Computed values

| Formula | Case | Theory | Distance between the Cu-S neighbours that the load stretches most (at 0% strain) [Å] | Radius of the largest void, to the nearest nucleus (at 0% strain) [Å] |
|---|---|---|---|---|
| S_Cu at the fcc Cu Σ9 (221)[1-10] symmetric tilt grain boundary | one S atom per 0.39 nm² of boundary, pulled along its normal at 0 K with the lateral lattice held, 80-site bicrystal 5.1 Å across at its narrowest with boundaries 12 Å apart, strain counted from the clean bicrystal's length | DFT (r2SCAN) | 2.47 | 1.9 |